{"formula": "InGaZnO4 quenched into the amorphous state at 270 K ps⁻¹", "case": "In atom (neighbours O at 2.04, 2.08, 2.15, 2.19 and 2.28 Å; nearest metal Ga at 2.93 Å; 3.85 Å from the defect) at interstitial H (charge 0; as H on metal; nearest metals Zn at 1.8 Å, Ga at 2.3 Å, Zn at 2.4 Å, Ga at 2.5 Å and Ga at 3.3 Å)", "xc": "r²SCAN", "remark": "a learned potential made the glass; the structure isn't a minimum in HSE06; this form is never the stable one in HSE06", "s-channel spin population in the atom's projector augmented-wave sphere [electrons]": 0.001, "p spin population ρ_p inside the atom's PAW sphere [electrons]": 0.000, "l = 2 spin population in the atom's PAW augmentation sphere [electrons]": 0.001}